Within r2SCAN meta-GGA, La2Rh4Ga3 (space group Cmce) is found to have an interband ε2 (0.5 eV) of 56, an interband ε2 (0.75 eV) of 39, an interband ε2 (1 eV) of 41, an interband ε2 (1.25 eV) of 31, an interband ε2 (1.5 eV) of 26 and an interband ε2 (2 eV) of 21.
Mg5RhPd4 (space group P4/mmm) was studied in r2SCAN meta-GGA, where its interband ε2 (3 eV) equals 7.6 and its interband ε2 (5 eV) equals 4.5.